DFT results

Within PBEsol, CoCu<sub>5</sub>Al<sub>4</sub> (C2/m, #12) is found to have a B<sub>0</sub> of 134 GPa.
The (0001) face of Mg<sub>2</sub>PtSn (P6<sub>3</sub>/mmc, #194) (thickness t = 4.2 Å) was studied in r2SCAN, where its mean nearest-neighbour (NN) spacing equals 2.722 angstrom, its extent of the slab's atomic coordinates along the surface normal equals 2.781 angstrom and its shortest interatomic distance d<sub>min</sub> equals 2.663 angstrom.